- cubic Si [No. 227], positive (interstitial-type) Frank partial with an Mo interstitial, Burgers vector 1/3⟨111⟩, line along ⟨110⟩, fault plane (111), core structure: 5/7 ring, with every atom fourfold, one defect per 15.4 Å of line: HSE06 on r²SCAN geometries (remark: the same calculation in r2SCAN missed its lab check) binding energy to the dislocation (positive if they attract, charge 0) 0.86 eV, binding energy to the dislocation (positive if they attract, charge +1) 0.85 eV
- hexagonal SiC [No. 186], Sn_Si at the C-core 90° Shockley partial in the basal plane, 4H polytype, Burgers vector 1/3⟨1-100⟩, line along ⟨11-20⟩, glide plane (0001), core structure: glide set, with the double-period reconstruction, one defect per 12.3 Å of line: HSE06 on r²SCAN geometries (remark: the same calculation in r2SCAN missed its lab check in Si) binding energy to the dislocation (positive if they attract, Fermi level 0.49 eV above the valence band) 0.96 eV, binding energy to the dislocation (positive if they attract, Fermi level 2.91 eV above the valence band) 0.96 eV
- cubic GaAs [No. 216], S on As's site at the Ga core of the perfect 60° dislocation, Burgers vector 1/2⟨110⟩, line along ⟨110⟩, glide plane (111), core structure: glide set, with a 5/7 ring and a single period, one defect per 16.0 Å of line: r2SCAN (remark: this method missed its lab check in Si; includes the potential of a charged line, which depends on the cell) binding energy to the dislocation (positive if they attract, Fermi level 0.16 eV above the valence band) 0.38 eV, binding energy to the dislocation (positive if they attract, Fermi level 0.72 eV above the valence band) 0.72 eV
- GaN [P63mc], Al on Ga's site at the threading screw (c-type) dislocation, Burgers vector [0001], line along [0001], lowest core structure found, one defect per 10.4 Å of line: HSE06 on r²SCAN geometries (remark: the same calculation in r2SCAN missed its lab check in Si) binding energy to the dislocation (positive if they attract, charge 0) 0.09 eV